Simulation summary

| compound | space group | system | method | remark | result |
|---|---|---|---|---|---|
| LaGaOS2 | Pbcm, no. 57 | Vac_S, site 4d at 0.34 0.51 0.25 | r2SCAN with HSE06 band edges | further charges may be stable | E_ZPL (electron capture, initial charge +1) 1.63 eV; reorganisation energy λ for electron capture by a centre of charge +1 0.87 eV; average phonon energy for electron capture in charge state +1 28 meV; Huang–Rhys factor (lower bound) for electron capture in the +1 charge state 31.5; classical barrier for nonradiative electron capture in the +1 charge state 0.17 eV; luminescence peak if a centre of charge +1 captures an electron radiatively 0.76 eV |
| Zr5C4N | R-3m, no. 166 | (10-11) facet, top layer a half-occupied layer of Zr, then N | DFT (r2SCAN) | - | work function 3.05 eV |
| zircon-type ZrSiO4 | - | F_O-Vac_Si | hybrid DFT (HSE06) | F_O–v_Si can rearrange into a lower defect; v_Si(0) can rearrange into a lower defect; the host may rearrange around v_Si(0); v_Si can rearrange into a lower defect | E_bind (positive = bound) for neutral pair from neutral constituents 5.95 eV |
| ThAgIn | P63/mmc | neutral Th vacancy, Th-rich | DFT (r2SCAN) | - | energy of formation 1.75 eV |
| Zn4V2O9 | P21, no. 4 | Li_Zn, site 2a at 0.26 0.38 0.74 | DD-RSH-CAM | - | trap level Et − Ev (+1/0) 1.32 eV; trap depth Ec − Et (+1/0) 4.33 eV; trap level Et − Ev (0/−1) 1.96 eV; trap depth Ec − Et (0/−1) 3.69 eV |
| BiSn3Se6 | P21/m, no. 11 | (1 0 0) facet, top layer Sn, then Se, Se, Sn (out of SnSe), Se and Sn | r2SCAN+rVV10 | - | work function 4.54 eV |
| A15 V3Ga | Pm-3n | (111) surface, ending in half a plane of V over Ga | DFT (r2SCAN) | - | on-site magnetic moment μ of the outermost V atoms 1.94 μB |
| L12 Cu3Ag | - | Vac_Cu×, Cu-rich | DFT (r2SCAN) | - | ΔEf without atomic relaxation 0.87 eV; net magnetic moment change Δμ 0.0 μB |
| Y3Cu4Si4 | Immm, no. 71 | (0 0 1) facet, top layer a half-occupied layer of Y, then YSi2 | DFT (r2SCAN) | - | work function 2.41 eV |
| TiNb2Se6 | C2/m | - | r2SCAN+rVV10 | - | vertical distance between the top and bottom atoms of a layer 3.31 angstrom; lattice strain on going from bulk to free-standing monolayer 0.0 %; centre-to-centre layer separation in the crystal 6.20 angstrom; closest atomic contact between neighboring layers 3.57 angstrom |
| lutetium niobate | P2/c, no. 13 | Nb_Lu | hybrid DFT (HSE06) | - | trap level Et − Ev (+2/+1) 2.86 eV; trap depth Ec − Et (+2/+1) 2.11 eV; trap level Et − Ev (+1/0) 4.21 eV; trap depth Ec − Et (+1/0) 0.76 eV |
| Sr6Y2Ga4O15 | C2 | self-trapped electron | DFT (r2SCAN) | - | EST 0.46 eV; level position below the CBM 2.92 eV; strain energy of the distorted lattice 2.46 eV |
| Cu4SiP8 | I41/a, no. 88 | As_P, site 16f at 0.09 0.14 0.37, in the growth that favours it most | r2SCAN with HSE06 band edges | - | defect formation energy at mid-gap 0.14 eV |
| SrCa2Ag | Cmcm, no. 63 | (0 0 1) facet, top layer Ca, then SrAg | DFT (r2SCAN) | - | directionally averaged tensile surface stress 0.6 N/m |
| SrCa2SnTe4 | P2/m, no. 10 | (0 0 1) facet, top layer a half-occupied layer of SrSn, then 2 Te, from the bulk band edges | hybrid DFT (HSE06) | - | conduction band minimum below the vacuum level 1.19 eV |
| rutile (titanium dioxide) | - | Vac_O | hybrid DFT (HSE06) | further charges may be stable | emission FWHM at 300 K for hole capture in charge state +1 0.62 eV |